Calculated properties

P substituting for Si at the coincidence interface of tetragonal MoSi2(110) with Ti(0001), most stable site, one solute atom per 0.71 nm², matched at 4:9 surface cells, rotated by 0.1°, Ti strained by 2.8% and 2.5%; DFT-r2SCAN (remark: an idealized interface, with no sites tried inside the Ti; a lower structure may exist; a lower, rearranged form isn't counted); shortest P-Ti distance from the solute: 2.35 Å; shortest P-Mo distance from the solute: 2.39 Å; shortest P-Si distance from the solute: 2.46 Å; Voronoi volume of the P solute: 12.6 Å³
MFM capacitor at 0 V (ferroelectric: Pca21 ZrO$_{2}$ (001), both electrodes: Co-terminated CoSi$_{2}$ (001)), 8 cation planes thick, fluorite-type CoSi2 strained to fit the film, abrupt single-domain model, polarization counted from cubic fluorite, polarized from bottom to top, with one O moved from the film's outermost layer into the electrode at the top interface, one per 53 Å², neutral cell, planes counted from the interface that the polarization points away from; r2SCAN+rVV10 (remark: not checked against measurements); out-of-plane polar cation-anion offset in cation plane 2: 0.35 Å; out-of-plane polar cation-anion offset in cation plane 3: 0.36 Å; out-of-plane polar cation-anion offset in cation plane 4: 0.36 Å; out-of-plane polar cation-anion offset in cation plane 5: 0.36 Å; out-of-plane polar cation-anion offset in cation plane 6: 0.37 Å; out-of-plane polar cation-anion offset in cation plane 7: 0.39 Å
a regular O atom near the interface of GeO2 on Ge(001), 0.6 Å into the amorphous GeO2 from interface 1, total charge +1, reaction: H in a bond of the channel → H on the interface's O; HSE06 + transition-state theory with a kT/h prefactor (remark: one path at one site in one model; an end point may not be fully relaxed; more than one step, with one saddle converged; not checked against measurements); log10 of the zero-point-corrected reverse rate per second (at 125 °C): -11.5; log10 of the zero-point-corrected reverse rate per second (at 400 °C): -1.3
a-InGaO (In:Ga = 1:2), Ga atom (with a share of the trapped electrons; neighbours O at 1.92, 1.94, 2.04 and 2.21 Å; nearest metal Ga at 2.64 Å; 1.66 Å from the defect) at an O vacancy (charge 0; the missing O was bonded to 1 In and 3 Ga; nearest metals Ga at 1.6 Å, Ga at 1.7 Å, Ga at 2.3 Å, In at 2.7 Å and Ga at 3.2 Å); HSE06 ΔSCF on r2SCAN geometries (remark: not checked against measurements; a learned potential made the glass); core-level Ga 2p binding-energy shift (relative to its element's mean in the defect-free film): -0.38 eV
polar orthorhombic ZrO$_{2}$ (space group 29) with cation-site Lu at 6.25% and compensating O vacancies on 1.56% of the O sublattice, (111) thin film, in-plane biaxial strain 0%, one Zr$_{30}$Lu$_{2}$O$_{63}$ quasirandom supercell, homogeneous ferroelectric switching along the polar/spacer layer-exchange path; DFT-r2SCAN (remark: not checked against measurements); switching barrier: 33.5 meV per formula unit; energy of the reversed state relative to the start, with the dopants left in place: 13.1 meV per formula unit; spontaneous polarization (half the charge switched along c): 46.7 μC/cm²
m-ZrO$_{2}$ (001) slab in vacuum (P21/c, 6 cation layers), p(2×1), clean surfaces, 1 substitutional Ba at Zr sites with 1 O vacancy per 54 Å² cell, dopants in the middle of the film; r2SCAN+rVV10 (remark: not checked against measurements; the doped film is only metastable); mean effective coordination number of Ba: 6.9; mean bond length of Ba: 2.580 Å; mean Bader charge of Ba: 1.55 e; shortest distance from Ba to O vacancy: 2.35 Å; mean change in the bond vectors far from the dopants: 0.11 Å
intermediate of aqueous H$_{2}$O$_{2}$-mediated Si–Si bond oxidation in Si(SiH$_{3}$)$_{2}$(OH)-SiH$_{3}$, a cluster model of Si, 4 further explicit waters, etchant at 1 mol/L, multistep oxidation; at this point: adduct; ωB97M-V/SMD//B3LYP-D4; Si-Si Wiberg bond order (bond to the leaving group): 0.89; intrinsic atomic orbital charge on the central Si: 0.69 e; intrinsic atomic orbital charge on the leaving Si: 0.30 e
HI* → H* + I* step on Al-terminated Al$_{3}$Ti(110) carrying a preadsorbed iodine density of 6.4 per nm², slab area 1.4 × 10⁻¹⁴ cm² per cell; harmonic transition-state theory on rev-vdW-DF2 (remark: this method missed its lab check on clean surfaces' barriers; the layer has a lower arrangement that the search missed; may be too fast, as any rise to the separated fragments isn't counted); log10 of the forward rate constant in s⁻¹ (200 °C): 5.9; log10 of the forward rate constant in s⁻¹ (300 °C): 7.0; log10 of the forward rate constant in s⁻¹ (400 °C): 7.8; log10 of the reaction probability per collision from the gas (300 °C, if the layer doesn't block it): -5.5
titanium aluminide in P4/mmm, Ar trapped at a vacancy of Al, Ar coordinated by 4 Ti and 4 Al; DFT-r2SCAN (remark: run without spin, though r2SCAN would give the crystal moments); Bader charge of Ar: -0.38 e; Bader volume of Ar: 16.8 Å³
adlayer of cod on Al/Cu-terminated η2-CuAl(001) (axes b < c < a), 1.48 nm² cell, cod: 1,5-cyclooctadiene; r2SCAN+rVV10//rev-vdW-DF2 (remark: not checked against measurements; a forced packing, past saturation; may be too high, as it was run without spin); mean adsorption energy per adsorbate (negative if bound) (3.4 per nm²): -0.87 eV; mean adsorption energy per adsorbate (negative if bound) (4.1 per nm²): -0.22 eV
•N≡Ga2Al center near the Si$_{3}$N$_{4}$ interface with polar Al$_{0.25}$Ga$_{0.75}$N surfaces, 1.0 Å into the Al0.25Ga0.75N from interface 2, the N face, (000-1), of Al0.25Ga0.75N against Si3N4, total charge 0, reaction: N-H → bare N + H on a nearby anion; r2SCAN + harmonic transition-state theory (remark: one path at one site in one model; the bonds that change differ from those named; only H's modes are counted; no tunnelling; not checked against measurements); kinetic isotope effect on the forward rate, hydrogen over deuterium (at 125 °C): 3.6; kinetic isotope effect on the forward rate, hydrogen over deuterium (at 400 °C): 2.3; kinetic isotope effect on the reverse rate, hydrogen over deuterium (at 125 °C): 4.1; kinetic isotope effect on the reverse rate, hydrogen over deuterium (at 400 °C): 2.5
lone Ag atom adsorbed on W(110) with both in-plane lattice constants expanded by 3%; transition-state theory on RPBE with r2SCAN+rVV10's prefactor (remark: not checked against measurements; only a scale, as the barrier is under 3 kT); rate per path of hopping in the easiest direction (400 °C): 3e+10 s⁻¹
cubic yttria in Ia$\bar{3}$, Co interstitial defect; r2SCAN with HSE06 band edges (remark: a lower state may be missing; the carriers may be the host's own; a charge may not be stable; a further charge may be stable); highest stable charge: 4 e
extra carbon atom in an interstitial position near the SiO$_{2}$/SiC(11$\bar{2}$0) boundary (4H polytype), bonded to 1 C + 2 Si at q = +2 and 1 C + 3 Si at q = -2, 4H-SiC, 6.3 Å from interface 2; DFT-HSE06 (remark: one site in one model); net spin moment (charge state 0): 2 μB; length of the C atom's shortest bond, to C (charge state 0): 1.359 Å; intrinsic atomic orbital (IAO) charge of the C atom (charge state 0): -0.64 e; largest Hirshfeld spin of one atom, on C (charge state 0): 0.54 μB
a-GaZnO (Ga:Zn = 2:1), O atom (bonded to 2 Ga and 1 Zn; 3.11 Å from the defect) at an O vacancy (charge 0; the missing O was bonded to 2 Ga and 1 Zn; nearest metals Ga at 1.4 Å, Zn at 1.7 Å, Ga at 1.8 Å, Zn at 3.3 Å and Ga at 3.5 Å); DFT-r2SCAN (remark: not checked against measurements; a learned potential made the glass; with the core hole its sign may differ); initial-state O 1s binding-energy shift (relative to its element's mean in the defect-free film): -0.07 eV; initial-state O 1s binding-energy shift (relative to the same atom without the defect): -0.17 eV
bare GaP(110), etch step *PH + HCl(g) → Cl (on 1 Ga) + *PH-H (HCl splitting its H-Cl bond; once the site has reacted with 1 HCl), 1.25 nm² cell; r2SCAN+rVV10; P-H distance at the transition state (a bond that the reaction forms): 1.68 Å; Cl-H distance at the transition state (a bond that the reaction breaks): 1.64 Å; lower bound on the transition state's imaginary frequency: 612 cm-1
Au adatom on Cu(110); transition-state theory on PBEsol with r2SCAN+rVV10's prefactor (remark: the same calculation in r2SCAN+rVV10 missed its lab check on barriers; the prefactor is assumed, and may be tenfold off); rate per path of exchange with a surface atom (25 °C): 740000 s⁻¹; rate per path of exchange with a surface atom (100 °C): 1.4e+07 s⁻¹; rate per path of exchange with a surface atom (250 °C): 3.8e+08 s⁻¹; rate per path of exchange with a surface atom (400 °C): 2.4e+09 s⁻¹
gas-phase dissociative electron attachment e⁻ + As(iPr)3 → As(iPr)2 + iPr⁻; r2SCAN-D4//ωB97X-D3(BJ) (remark: not checked against measurements); thermochemical threshold energy at 0 K: 2.56 eV
3C-silicon carbide in F$\bar{4}$3m, As interstitial defect, q = +1, 2 unpaired spins; r2SCAN + T-matrix (remark: not checked against measurements; the defect's scattering is probably a little low; a charged defect's resonance can depend on the cell's size; leaves out scattering by the defect's spin or reorientation); lowest resonant phonon-scattering frequency (sharp or broad, from the scattering phase shifts): 4.8 THz
Y-O bond scission by aqueous HF$_{2}$⁻ in Y(OH)$_{2}$(H$_{2}$O)-OSi(OH)$_{3}$ (a model cluster for Y silicate), with 3 extra explicit water molecules and 1 M etchant, route where the new group first attaches to the metal; LC-ωPBE-D3(BJ)/SMD//B3LYP-D4 (remark: this method missed its lab check; includes the metal's uptake of water; the metal may hold too few waters; forms with a further bridge, which can be much lower, were left out); Gibbs energy of the third transition state relative to the separated reactants (Y-O breaks, 25 °C): -70.8 kJ/mol
the reaction RuCl4* → RuCl3* + Cl* on Al-terminated RuAl(100) precovered with 4.7 C2H5 per nm², 1.07 nm² cell; harmonic transition-state theory on rev-vdW-DF2 (remark: this method missed its lab check on clean surfaces' barriers; the layer rearranges into a higher form than its reference, and a lower one may exist; the barrier may be too high, as the path starts above the reactants' lowest state; may be too fast, as any rise to the separated fragments isn't counted); log10 of the forward rate constant in s⁻¹ (200 °C): 7.7; log10 of the forward rate constant in s⁻¹ (300 °C): 8.8; log10 of the forward rate constant in s⁻¹ (400 °C): 9.5
the aqueous cleavage of the Si-Si bond of Si(OSiH3)(SiH3)(OH)-SiH3 (a cluster model of silicon with oxygen) by F⁻, 3 further explicit waters, etchant at 1 mol/L, an alternative to the lowest path found, associative path; PBE0-D3(BJ)/SMD//B3LYP-D4 (remark: this method missed its lab check; rough, as a constrained structure stands in for a saddle); Gibbs energy barrier at 25 °C (largest rise from the reactants or any minimum reached first): 48.3 kJ/mol
α-cristobalite SiO$_{2}$(101) surface with 2.4 OSi(CH3)3 and 2.4 OH groups per nm², Ga atom (bonded to 3 Cl, and to O of the surface) of intact adsorbed GaCl3, surface concentration Γ = 0.61 nm⁻²; r2SCAN+rVV10 (remark: one of several forms of this termination); shortest bond length Ga-Cl: 2.13 Å; longest bond length Ga-Cl: 2.15 Å; bond length Ga-O (to the surface): 2.01 Å; height above the adsorbate-free surface's top heavy atom: -1.7 Å
diffusion of the Si vacancy along the coincidence interface of C54 TiSi2(001) with N-terminated wurtzite AlN(000-1), 4:9 surface cell match, 0.1° rotation, AlN strained by 2.5% and 1.9%, a < b < c setting; DFT-PBEsol (remark: the same calculation in r2SCAN missed its lab check; an idealized interface); segregation energy from the same defect in bulk TiSi2 (negative if bound): -2.12 eV